Calculated properties

Task: estimate the LDA on PBEsol geometries result for random vacancies on the Al sublattice of titanium trialuminide (space group I4/mmm, #139) (3.1 point defects per 100 sites of the D0₂₂ lattice, corresponding to 4% of the aluminum sites).
Answer: density of states at the Fermi level 0.55 states/(eV atom)

Task: estimate the r2SCAN on PBEsol geometries result for random vacancies on the Al sublattice of nickel monoaluminide (space group Pm-3m, #221) (concentration 12% on the aluminum sublattice, 6.1 per 100 sites overall).
Answer: density of states at the Fermi level 0.48 states/(eV atom)

Task: estimate the RPBE on rescaled PBEsol geometries result for a freestanding 1.39 nm thick membrane with (0001) surface orientation, made of cobalt (space group P6_3/mmc, #194) (7 ML thick).
Answer: density of states at the Fermi level 0.998 states/(eV atom)

Task: estimate the r2SCAN meta-GGA result for an isolated [100] nanowire with a diameter of 0.57 nm, made of ruthenium monosilicide (space group Pm-3m, #221) (Ru3Si3 per period, 6 atoms in total).
Answer: density of states at the Fermi level 0.390 states/(eV atom)

Task: estimate the LDA on PBEsol geometries result for random vacancies on the N sublattice of dimolybdenum nitride (space group I4_1/amd, #141) (concentration 9% on the nitrogen sublattice, 3.1 per 100 sites overall) (remark: the perfect host distorts too; even the perfect host changes shape in PBEsol, so it may not keep this structure).
Answer: density of states at the Fermi level 0.57 states/(eV atom)

Q: What does DFT (PBEsol) give for randomly distributed substitutional Ge on Si sites in nickel disilicide (space group Fm-3m, #225) (concentration 4% on the silicon sublattice, 2.9 per 100 sites overall)?
A: The density of states at the Fermi level is 0.32 states/(eV atom).

Task: estimate the r2SCAN meta-GGA result for a free-standing 0.69 nm thick (111) film of TiAl (space group P4/mmm) (indices of the four-atom cell, 3 atomic layers) (remark: magnetic here, unlike the bulk, perhaps spuriously; functionals differ widely on its moments).
Answer: density of states at the Fermi level 0.591 states/(eV atom)

Task: estimate the RPBE on rescaled r2SCAN geometries result for a freestanding 1.15 nm thick membrane with (100) surface orientation, made of zirconium nitride (space group Fm-3m, #225) (5 ML thick).
Answer: density of states at the Fermi level 0.348 states/(eV atom)

Task: estimate the RPBE on rescaled r2SCAN geometries result for a freestanding 1.18 nm thick membrane with (111) surface orientation, made of molybdenum (space group Im-3m, #229) (13 ML thick).
Answer: density of states at the Fermi level 0.710 states/(eV atom)

Q: What does r2SCAN on PBEsol geometries give for randomly distributed substitutional Cu on Al sites in copper dialuminide (space group I4/mcm, #140) (concentration 18% on the aluminum sublattice, 11.9 per 100 sites overall) (remark: the lattice partly rebuilt itself on relaxing; a cell changed shape, which a film might not allow)?
A: The density of states at the Fermi level is 0.31 states/(eV atom).

Q: What does r2SCAN meta-GGA give for a freestanding 0.21 nm thick membrane with (110) surface orientation, made of ruthenium aluminide (space group Pm-3m, #221) (1 ML thick) (remark: magnetic here, unlike the bulk, perhaps spuriously)?
A: The density of states at the Fermi level is 0.616 states/(eV atom).

Task: estimate the PBEsol on rescaled r2SCAN geometries result for an isolated [0001] nanowire with a diameter of 0.76 nm, made of molybdenum phosphide (space group P-6m2, #187) (Mo5P5 per period, 10 atoms in total) (remark: functionals differ widely on its moments).
Answer: density of states at the Fermi level 0.601 states/(eV atom)

Task: estimate the RPBE on rescaled r2SCAN geometries result for a freestanding 1.21 nm thick membrane with (100) surface orientation, made of tantalum arsenide (space group I4_1md, #109) (7 ML thick) (remark: functionals differ widely on its moments).
Answer: density of states at the Fermi level 0.377 states/(eV atom)

Q: What does r2SCAN meta-GGA give for an isolated [110] nanowire with a diameter of 0.41 nm, made of tantalum phosphide (space group I4_1md, #109) (Ta2P2 per period, 4 atoms in total) (remark: magnetic here, unlike the bulk, perhaps spuriously)?
A: The density of states at the Fermi level is 0.441 states/(eV atom).

Task: estimate the RPBE on rescaled r2SCAN geometries result for a freestanding 0.61 nm thick membrane with (111) surface orientation, made of titanium nitride (space group Fm-3m, #225) (atomic layers: 5, termination: Ti on both faces).
Answer: density of states at the Fermi level 0.632 states/(eV atom)

Q: What does LDA on PBEsol geometries give for N atoms randomly occupying interstitial sites in titanium disilicide (space group Fddd, #70) (defect-to-lattice-site ratio 11.9:100) (remark: a cell changed shape, which a film might not allow)?
A: The density of states at the Fermi level is 0.43 states/(eV atom).

Task: estimate the r2SCAN on PBEsol geometries result for anti-site disordering in rhodium aluminide (space group Pm-3m, #221) (long-range order parameter S = 0.75, with 1 fully ordered and 0 fully disordered).
Answer: density of states at the Fermi level 0.38 states/(eV atom) and energy above the perfect crystal 0.254 eV/atom

Q: What does r2SCAN on PBEsol geometries give for random vacancies on the Al sublattice of zirconium trialuminide (space group Pm-3m, #221) (concentration 8% on the aluminum sublattice, 5.8 per 100 sites overall)?
A: The density of states at the Fermi level is 0.29 states/(eV atom).

Task: estimate the r2SCAN on PBEsol geometries result for randomly placed Si atoms on Ta sites in TaSi2 (space group P6222) (5.8 per 100 lattice sites, or 17% of the Ta sites) (remark: many defects may have changed form on relaxing).
Answer: density of states at the Fermi level 0.29 states/(eV atom)

Task: estimate the r2SCAN on PBEsol geometries result for randomly distributed substitutional Si on Ni sites in nickel monosilicide (space group Pnma, #62) (concentration 12% on the nickel sublattice, 6.2 per 100 sites overall) (remark: a cell changed shape, which a film might not allow).
Answer: density of states at the Fermi level 0.32 states/(eV atom)

Task: estimate the r2SCAN on PBEsol geometries result for randomly placed interstitial H atoms in Al3Sc (space group Pm-3m) (12.0 per 100 lattice sites, begun on the site that a learned potential chose) (remark: the interstitials may not be on their most stable site).
Answer: density of states at the Fermi level 0.31 states/(eV atom)

Q: What does PBEsol + non-self-consistent spin-orbit coupling on rescaled r2SCAN geometries give for an isolated [100] nanowire with a diameter of 0.43 nm, made of rhodium silicide (space group Pnma, #62) (Rh3Si3 per period, 6 atoms in total) (remark: partly reconstructed from the ideal cut)?
A: The density of states at the Fermi level is 0.289 states/(eV atom).

Task: estimate the LDA on PBEsol geometries result for randomly placed Si vacancies in ZrSi2 (space group Cmcm) (11.8 per 100 lattice sites, or 18% of the Si sites).
Answer: density of states at the Fermi level 0.44 states/(eV atom)

Task: estimate the LDA on PBEsol geometries result for randomly distributed substitutional Si on Ta sites in tantalum (space group Im-3m, #229) (defect-to-lattice-site ratio 6.0:100).
Answer: density of states at the Fermi level 1.1 states/(eV atom)